1. Re2RuPtSi2 (Pmn21), (100) surface, 5.9 Å film: GGA-PBEsol work function 5.09 eV
2. PtNiAl3, (11-20)-oriented film, ≈8 Å thick, Al → Co substitution at the outermost Al sites: GGA-PBE work function 4.59 eV
3. ScNbN2Br2, carbon-on-nitrogen substitution (C_N) (site 2 of 2) in a sheet, dopant: C, 25%: GGA-PBEsol (remark: doubtful) work function 6.84 eV
4. Fe3Pt, (111)-oriented film, slab thickness of about 9 Å: GGA-PBEsol work function 4.95 eV